Task: estimate the PBEsol result for a S monomer on Zr(0001).
Answer: minimum adatom–Zr distance at the TS of the lowest-barrier hop 2.51 Å, Δz from the clean surface's topmost atom, at the saddle point of the hop with the lowest activation energy 1.78 Å and abs(μ_spin) on the adatom (Hirshfeld, easiest-hop saddle) 0.00 μ_B